Calculated properties

CH<sub>3</sub>NH* → CH<sub>3</sub>N* + H* on W(110) / optB88-vdW//rev-vdW-DF2 (remark: not checked against measurements) / ΔE of reaction with adsorbates at infinite separation -1.06 eV
AlN (aluminum nitride), Ce<sub>Al</sub>, charge state +1, free-carrier scattering neglected, defect concentration 1 × 10²⁰ cm⁻³, directionally averaged / r2SCAN + T-matrix and Boltzmann transport (remark: this method missed its lab check on dopants that give free carriers; the defect's scattering is probably a little low) / thermal conductivity (lattice part, 200 K) 136 W m⁻¹ K⁻¹ / thermal conductivity (lattice part, 400 K) 91.4 W m⁻¹ K⁻¹ / thermal conductivity (lattice part, 600 K) 68.7 W m⁻¹ K⁻¹
gaseous CH2=CHCN, name: acrylonitrile / PBE0-D3(BJ)//ωB97X-D3(BJ) (remark: this method's mean absolute error is over its lab check's limit; more diffuse functions might bind the anion more; the ion is at best metastable; a dipole-bound anion wouldn't show in this basis) / electron affinity E(optimized neutral) − E(optimized anion) 0.13 eV
a-InGaZnO<sub>4</sub> (low density, 5.24 g/cc), 24 In atoms, defect-free, melt-quenched sample 7 / r2SCAN with semicore states (remark: such values missed their lab check, which had only other elements; a learned potential made the glass) / overall mean magnitude of the ¹¹⁵In NMR quadrupolar coupling C_Q 225 MHz / ¹¹⁵In QCC C_Q (mean magnitude over the 4 atoms with an oxygen coordination number of 4) 313 MHz / ¹¹⁵In QCC C_Q (mean magnitude over the 14 atoms with an oxygen coordination number of 5) 212 MHz / ¹¹⁵In QCC C_Q (mean magnitude over the 6 atoms with an oxygen coordination number of 6) 198 MHz
SiIN(C(CH3)(NCH(CH3)2))(CH(CH3)2) adsorbed on Si-terminated CoSi2(111) / rev-vdW-DF2 / net atoms-in-molecules (AIM) charge of the adsorbate -0.23 e / ΔWF on adsorption, 1.49 nm² per adsorbate -1.17 eV / harmonic ν<sub>max</sub> of the adsorbate 3099 cm⁻¹
non-crystalline Ga-Zn oxide of metal composition Ga:Zn = 1:2, Zn atom (bonded to 4 O; 2.65 Å from the defect) at interstitial H (charge -1; as a hydroxyl; nearest metals Ga at 2.3 Å, Zn at 2.3 Å, Zn at 2.4 Å, Zn at 2.6 Å and Zn at 2.7 Å) / HSE06 on r2SCAN geometries (remark: such values missed their lab check; a learned potential made the glass; metals trap two of the electrons, and in HSE06 such forms are almost never as stable as charge +1; includes a lasting rearrangement of the glass) / ⁶⁷Zn NMR quadrupolar coupling parameter C_Q 24.2 MHz
near-interface C dangling bond with three Si back-bonds at SiO<sub>2</sub>/4H-SiC(11-20), distance 0.9 Å from interface 1 into 4H-SiC / HISS (remark: one site in one model; the same calculation in HSE06 failed its lab check) / defect effective U parameter centered on charge state 0 2.42 eV
vacant O site near the boundary between Al<sub>2</sub>O<sub>3</sub> and GaN(0001), 1.7 Å into amorphous Al<sub>2</sub>O<sub>3</sub> from interface 2 (N face, (000-1), of GaN), site bonded to 3 Al / DFT (r2SCAN) (remark: one site in one model; a metastable level in HSE06; the defect moves or rebonds away from this site; the same calculation in HSE06 missed its lab check) / trap energy E<sub>T</sub> − E<sub>V</sub> for the +1/0 transition, with respect to the GaN valence band 1.28 eV
SiMe3(NMe2) adsorbed on Si(100)-(2×1), with one Cl on each dimer atom, coverage 0.85 per nm², intact / rev-vdW-DF2//r2SCAN+rVV10 (remark: not checked against measurements) / adsorption energy (negative if bound) -0.44 eV
alpha-aluminum oxide [R-3c, no. 167], Fe<sub>Al</sub>, charge -2, spin 3/2, about C3 symmetry, nucleus: Al with 6 O at 1.89 to 1.93 Å, 2.77 Å from the atom with the most spin / r2SCAN on HSE06 geometries / e²qQ/h of ²⁷Al 1.26 MHz / Voronoi atomic spin population ρ 0.001 electrons
aqueous species Pt(C<sub>6</sub>H<sub>5</sub>N<sub>3</sub>)(OH)(H<sub>2</sub>O)<sub>2</sub>⁺, square planar, singlet, ligand bound by 1 ring N, protonated at ring N; ligand, in any protonation state: benzotriazole / B3LYP-D4/C-PCM with no outer waters / r(O–H) for the most positive H 0.974 Å / vibrational zero-point energy 454.8 kJ/mol / ligancy of Pt 4
Br on Se's site in free-standing monolayer 1T-ZrSe2 / r2SCAN+rVV10 / equilibrium charge state at midgap 1 e
AuCu3-type In<sub>3</sub>Y / DFT (r2SCAN) / unit-cell parameter a 4.6156 Å [observed: a = 4.594 Å (300 K, X-ray diffraction)]
MgO (magnesium oxide), Gd<sub>Mg</sub> / DFT (r2SCAN) / shortest Gd–O bond length, q = +1 2.22 Å / off-center displacement of Gd (charge state +1) 0.00 Å / shortest Gd–O bond length, q = 0 2.23 Å / off-center displacement of Gd (charge state 0) 0.01 Å
solid Ga(C5H13N3)H3 (C5H13N3 has SMILES CN(C)C(=N)N(C)C), molecular crystal, space group P21/c, 4 formula units per primitive cell / r2SCAN+rVV10//rev-vdW-DF2 (remark: the same calculation in rev-vdW-DF2 missed its lab check on differences between like compounds) / static energy of sublimation ΔE<sub>sub</sub>, phonons and molecular vibrations excluded 112.1 kJ/mol / heat of sublimation at 298 K (approximated as static energy − 2RT) 107.2 kJ/mol
thermal ALD of RuSi on Ru/Si-terminated CsCl-type RuSi(110) from Ru(dmbd)(CO)3, then SiH4, then H2, doses: 10 Pa for 2 s then 100 Pa for 10 s then 100 Pa for 10 s, with 5 s purges, dmbd: 2,3-dimethylbutadiene / a mean-field microkinetic model on optB88-vdW//rev-vdW-DF2 (worse than guessing on published processes) (remark: this model missed its lab check; growth from the precursor alone may be false; the model has no sink for the precursor's carbon, so any that stays limits growth; self-limited growth, off the film's composition) / net Ru growth per cycle at 400 °C 3.2 atoms/nm² / net Si growth per cycle at 400 °C 4.8 atoms/nm²